First-principles data

| Compound | Space group | Functional | Remark | Energy of mixing from Na3HF2 and Na3HCl2 in the P-3m1 structure [meV/atom] |
|---|---|---|---|---|
| monoclinic Na3HClF | C2/m, No. 12 | PBEsol | doubtful: the cell and its end members may not have kept one structure | 50.05 |